Simulation summary

BF3 (trifluoroborane) in P6_3/m by CCSD(T) on pairs of molecules (with Hartree-Fock, MP2 and D4 for the rest) → E_latt from CCSD(T) 23.0 kJ/mol